DFT results

r2SCAN molecular dynamics gives one impact of a neutral 5 eV Cl atom on WS2 in the monolayer limit (at normal incidence, trajectory 0.49 Å from the outermost S and 1.42 Å from W lying 1.6 Å below the top, 0 K substrate, depths referenced to the uppermost host atom, positive downward, negative above it) (remark: one trajectory, not a mean) a distance from the projectile to its nearest atom (at 95.9 fs) of 2.13 Å, a distance from the projectile to its nearest atom (at 115 fs) of 2.62 Å and a distance from the projectile to its nearest atom (at 135.1 fs) of 3.46 Å. rev-vdW-DF2 predicts that the reaction CH2C(O)CHC(CH)O* + O* → CH2C(O)CHC(C)O* + OH* on the Rh(100) surface (remark: not checked against measurements) has a reaction energy (each species adsorbed separately) of -0.07 eV. r²SCAN predicts that niobium mononitride (Fm-3m) (hydrostatic tensile loading) (remark: in r2SCAN the structure is unstable, or nearly so, even before it's strained) has a hydrostatic tensile stress (at 0.8% mean linear strain) of 7.33 GPa, a hydrostatic tensile stress (at 2% mean linear strain) of 16.8 GPa, a hydrostatic tensile stress (at 4% mean linear strain) of 29.3 GPa, a hydrostatic tensile stress (at 6% mean linear strain) of 38.4 GPa, a hydrostatic tensile stress (at 8% mean linear strain) of 44.7 GPa and a hydrostatic tensile stress (at 10% mean linear strain) of 48.9 GPa. HSE gives interstitial H (charge 0; as H on metal; nearest metals In at 1.9 Å, Ga at 2.5 Å, In at 3.0 Å, Zn at 3.2 Å and In at 3.3 Å) in amorphous In-Ga-Zn-O (In:Ga:Zn = 2:1:1) (remark: not checked against measurements; a learned potential made the glass; the structure isn't a minimum in HSE06) an energy relative to the mean of the two neighbouring charge states (positive if this form is never stable, counting only the hydride at -1) of 2.71 eV. LAK with a full core hole on r2SCAN geometries predicts that the mean spectrum of 8 random O atoms in amorphous In-Ga-Zn-O (In:Ga:Zn = 3:1:1) (defect-free, melt-quenched sample 7, broadened by 1 eV, energy scale aligned to the experimental peak of ZnO) (remark: not checked against measurements; a learned potential made the glass) has a peak cross-section of the O K-edge absorption (the only peak) of 0.95 Mb. r2SCAN+rVV10//rev-vdW-DF2 predicts that the reaction Al(N(CH3)2)3Cl* → Al(N(CH3)2)3* + Cl* on Al/Cu-terminated θ-CuAl2(101) (remark: this method puts whole depositions too far uphill; the surface itself rearranges) has a reaction energy (each species adsorbed separately) of -0.11 eV. r²SCAN predicts that an O atom (neighbours Ga at 1.87 Å (which has 4 O), Ga at 1.88 Å (2 O), Zn at 1.98 Å (4 O); 2.81 Å from the defect) at an O vacancy with one H 2.8 Å away (charge 0; as H on metal; the missing O was bonded to 2 In and 1 Ga; the metals nearest to the vacant site are Ga at 1.8 Å, Ga at 2.3 Å, In at 2.4 Å, Zn at 2.5 Å and In at 2.9 Å) in amorphous In-Ga-Zn-O (In:Ga:Zn = 4:2:3) (remark: not checked against measurements; a learned potential made the glass; it may ionize in a larger cell; this form is never the stable one in HSE06) has an isotropic ¹⁷O hyperfine coupling of -57.1 MHz, a principal ¹⁷O hyperfine value (smallest in size) of -48.0 MHz, a principal ¹⁷O hyperfine value (middle in size) of -48.5 MHz and a principal ¹⁷O hyperfine value (largest in size) of -74.9 MHz. HSE06 ΔSCF gives an O atom (bonded to 3 Al at 1.77 to 1.84 Å; 2.6 Å from the defect's centre; 3.8 Å into the amorphous Al2O3 from the other interface) at an O vacancy (charge +2; 5.2 Å into the amorphous Al2O3 from the interface) in a stack of amorphous ZrO2 on amorphous Al2O3 (remark: atoms' shifts narrowly missed their lab check; one small model of the interface; includes a wider rearrangement of the stack; includes this model's interface dipole) a core-level O 1s binding-energy shift (relative to the mean line inside the amorphous ZrO2 without the defect) of 1.32 eV. ωB97M-V//ωB97X-D3(BJ) predicts that the gas-phase ligand exchange Cu(iPr-amd) + AlI3 → CuI + Al(iPr-amd)I2 (iPr-amd: N,N'-diisopropylacetamidinate) (remark: not checked against measurements) has a reaction enthalpy at 298 K of -203.2 kJ/mol, a Gibbs energy of reaction at 100 °C and 1 bar of -193.7 kJ/mol, a Gibbs energy of reaction at 200 °C and 1 bar of -190.7 kJ/mol, a Gibbs energy of reaction at 300 °C and 1 bar of -187.6 kJ/mol and a Gibbs energy of reaction at 400 °C and 1 bar of -184.4 kJ/mol. r²SCAN gives a Zn atom (bonded to 4 O; 3.81 Å from the defect) at an O vacancy (charge +2; the missing O was bonded to 3 In and 1 Zn; nearest metals In at 2.0 Å, Zn at 2.4 Å, In at 2.5 Å, In at 2.6 Å and Zn at 3.2 Å) in amorphous InZnO_x (In/Zn = 2/1) (remark: not checked against measurements; a learned potential made the glass; without the cell's charged background, about 0.2 eV higher per unit of positive charge; with the core hole its sign may differ) an initial-state Zn 1s binding-energy shift (relative to its element's mean in the defect-free film) of 0.13 eV and an initial-state Zn 1s binding-energy shift (relative to the same atom without the defect) of -0.13 eV. r2SCAN+rVV10 gives the removal of one surface atom as Cu(g) on initially clean Cu(100) after adsorption of 15.8 F atoms per nm² (1.01 nm² slab cell) (remark: not checked against measurements; a rebuilt layer, which a real surface needn't reach; an upper bound) a removal energy (at the easiest site found, with any ligands taken from the surface) of 3.98 eV. r2SCAN+rVV10 predicts that a (110)-stacked superlattice of perovskite-structured SrTiO3 and SrHfO3 (alternating layers 2 and 2 cation planes thick, mechanically free) (remark: not checked against measurements) has an energy relative to 0.5 perovskite SrTiO3 + 0.5 perovskite SrHfO3 of 74.2 meV per formula unit. r2SCAN+rVV10 gives the reaction Ni(tfac)2* + 2 H* (on O) → Ni vacancy holding 2 H + Ni(tfac)2(g) (tfac = trifluoroacetylacetonate) at a top Ni atom (originally bonded to 5 O) on clean NiO(100) slab (1.38 nm² slab cell) (remark: not checked against measurements; another spin state is close in energy; crowded by its periodic images) a desorption energy of the etch product of 3.24 eV. r2SCAN+rVV10 gives Al/P co-doped tetragonal Hf0.5Zr0.5O2 (P42/nmc) with 6.25% Al and 6.25% P on the cation sites (fully relaxed, single Hf14Zr14Al2P2O64 SQS) (remark: this method missed its lab check; the tetragonal cell is distorted, and is tetragonal only on average) an energy relative to the polar Pca21 phase of -99.8 meV per formula unit. harmonic transition-state theory on optB88-vdW//rev-vdW-DF2 predicts that the reaction SiClCH2CHCH2* → SiCH2CHCH2* + Cl* on Ni/Si-terminated NiSi(010) (axes b < a < c) (remark: the same calculation in rev-vdW-DF2 missed its lab check on barriers) has a log10 of the forward rate constant in s⁻¹ (200 °C) of 8.8, a log10 of the forward rate constant in s⁻¹ (300 °C) of 9.5, a log10 of the forward rate constant in s⁻¹ (400 °C) of 9.9 and a log10 of the backward rate constant in s⁻¹ (300 °C, per site at unit coverages) of 10.2. ωB97M-V/SMD//B3LYP-D4 with no outer waters predicts that [WOF3(OH)(H2O)]− in water (spin doublet, distorted octahedral coordination) has a HOMO energy of -7.330 eV, a LUMO energy (may be a diffuse state) of 0.873 eV, a continuum solvation energy of -289.1 kJ/mol and a dipole moment (about the center of mass) of 6.69 D. harmonic transition-state theory on r2SCAN+rVV10//rev-vdW-DF2 predicts that the elementary step SiCl3OC(CH3)(CHC(CH3)(O))(ads) → SiCl2OC(CH3)(CHC(CH3)(O))(ads) + Cl(ads) on ScSi(010) with Sc/Si termination, indexed with axes c < a < b (remark: the same calculation in rev-vdW-DF2 missed its lab check on barriers; it probably has a faster way to split) has a log10 of the backward rate constant in s⁻¹ (300 °C, per site at unit coverages) of -10.0 and a log10 of the reaction probability per collision from the gas (300 °C) of 0.0. r2SCAN+rVV10 on rev-vdW-DF2 geometries predicts that an ordered monolayer of the carboxylic acid C11H5F17O2 (R-COOH → RCOO* + ½ H2, R = 1H,1H,2H,2H-perfluorodecyl) on clean Ag(111) (grafting density 2.32 molecules/nm², 1 per simulation cell) (remark: not checked against measurements) has a reaction energy per molecule (from the uncoated surface and the gas, negative if favourable) of -1.27 eV and a work function of the uncoated surface of 4.53 eV. optB88-vdW//rev-vdW-DF2 predicts that the reaction Al(C2H5)3* → Al(C2H5)2* + C2H5* on Al-terminated γ-TiAl(110) precovered with 6.6 C2H5 per nm² (1.37 nm² cell) (remark: the same calculation in rev-vdW-DF2 missed its lab check on clean surfaces' barriers; the barrier may be too high, as the path starts above the reactants' lowest state; the saddle has no imaginary mode on a rigid slab; the surface itself rearranges; the layer rearranges into a higher form than its reference, and a lower one may exist; may include a further rebuilding of the surface) has an energy of the transition state relative to the gas-phase reactant of 2.50 eV. r2SCAN+rVV10 predicts that ZrO2 in the polar orthorhombic Pca2_1 structure with S substituted on 1.56% of the anion sites (Zr32O63S simulation cell under stress-free conditions, homogeneous 180° switching through the Pbcm structure with oxygen crossing the metal-atom planes) has a mean travel of the anions relative to the cations of 0.663 Å and an effective charge of an anion over its travel of -2.03 e. HSE gives phosphorus on the silicon site next to lanthanum on the hafnium site in hafnium orthosilicate (I41/amd) (charge +1, spin 1/2, about C2v symmetry, nucleus: O with 1 Si at 1.61 Å and 2 Hf at 2.09 to 2.34 Å, 4.18 Å from the atom with the most spin, mean of 2 alike) a principal ¹⁷O hyperfine value (smallest in size) of 5.46 MHz, a principal ¹⁷O hyperfine value (middle in size) of 5.77 MHz, a principal ¹⁷O hyperfine value (largest in size) of -33.9 MHz and a core-polarization part of the isotropic ¹⁷O hyperfine coupling of 11.2 MHz. r2SCAN+rVV10 gives the etch step (*Ge)GeBr3 + HCl(g) → *GeH + GeBr3Cl(g) (HCl breaking the last Ge-Ge back bond; once the site has reacted with 2 Br2) on Ge(100)-(2×1), with one Br on each dimer atom (1.28 nm² cell) (remark: includes the strain of a crowded layer; may include the relief of strain in an etched pit; other bonds change too) a length of the new Ge-H bond in the product of 1.52 Å. optB88-vdW//rev-vdW-DF2 gives the loss of one Cl atom from adsorbed RuCl2(CO)3 to the Ru(0001) surface, leaving RuCl(CO)3* and Cl*, at a chlorine precoverage of 3.9 atoms per nm² (slab cell with a surface area of 1.02 nm²) (remark: the same calculation in rev-vdW-DF2 missed its lab check on clean surfaces' barriers; the layer rearranges into a higher form than its reference, and a lower one may exist) an activation barrier from the adsorbed reactant of 0.19 eV. rev-vdW-DF2 with HSE06 band edges predicts that iron in an interstitial position in MgZn3Se4 (magnesium zinc selenide) (P-43m) (ordered structure, atoms exchanged with the bulk elements) (remark: a lower state may be missing; not checked against measurements) has a formation energy with Fermi level in mid gap of 2.36 eV and a most stable charge with Fermi level in mid gap of 1 e.